With ωB97M(2) with measured sublimation enthalpies, we obtain for the reaction Ru(acac)2(CO)2(g) + 5 H2(g) → Ru(s) + 6 CO(g) + 6 CH4(g) (acac: acetylacetonate) (remark: the same calculation in ωB97M-V missed its lab check) a reaction enthalpy at 298 K of 0.00 eV.

Calculations on the gas-phase reaction Ge(tBu)Cl3 → GeHCl3 + Me2C=CH2 with transition-state theory on r²SCAN-D4//PBE0-D3(BJ) (remark: not checked against measurements) yield a log10 of the high-pressure rate constant in s⁻¹ (200 °C) of -24.7, a log10 of the high-pressure rate constant in s⁻¹ (300 °C) of -18.0 and a log10 of the high-pressure rate constant in s⁻¹ (400 °C) of -13.3.